* SiO2 on Si(001) under 1.5% biaxial tensile strain, Si atom (bonded to 3 Si at 2.34 to 2.35 Å; 2.5 Å from the defect's centre; 8.7 Å into the Si from the other interface) at a Si vacancy (charge -1; spin moment 1 μB; 7.6 Å into the Si from the interface) in a stack: HSE06 (remark: one small model of the interface) intrinsic-atomic-orbital (IAO) charge of Si (ground state) -0.05 e